Simulation summary

formula	symmetry	case	theory	remark	average DOS within approximately ±0.4 eV of the Fermi level [states/eV per atom]
TaNbN2	P-6m2	S substituting for N, 1 in 24	r2SCAN	-	0.160
SnGe$_{2}$Sb$_{2}$Te$_{6}$	No. 8	-	LDA	-	0.200
A15 Nb3Al	Pm-3n	Sn substituting for Al, 1 in 8	r2SCAN	-	1.177
TaSSe	No. 186	-	rev-vdW-DF2	doubtful	0.629